DFT results

Calculations on La on Zr's site next to N on O's site in monoclinic ZrO2 (P21/c) (charge +3, spin 1/2, on the O site with 3 Zr at a mean 2.09 Å, about C1 symmetry) with PBEsol on HSE06 geometries yield a net spin on all the La atoms of 0.00 electrons, a net spin on all the N atoms of 0.59 electrons, a net spin on all the O atoms of 0.37 electrons and a net spin on all the Zr atoms of 0.04 electrons.